Crystal	System	Functional	Remark	Activation barrier from the adsorbed reactant [eV]
elementary step IrF₆* → IrF₅* + F* on NH-covered Ir(211) with 7.3 preadsorbed NH per nm²	surface cell area 1.09 nm²	RPBE//rev-vdW-DF2	includes a transfer of charge that depends on the cell, and is probably overstated; the layer rearranges into a higher form than its reference, and a lower one may exist	1.53